Computed values

When the Ba$_{\mathrm{Mg}}$ defect in MgZnSe$_{2}$ in P$\bar{4}$m2 (ordered phase of the alloy) is calculated with DD-RSH-CAM (remark: this charge state isn't settled), the nearest-neighbour Ba–Se distance, charge state +1 is 2.94 angstrom, the off-centre displacement of the Ba atom at charge +1 is 0.82 angstrom, the nearest-neighbour Ba–Se distance, charge state 0 is 2.98 angstrom and the off-centre displacement of the Ba atom at charge 0 is 0.03 angstrom.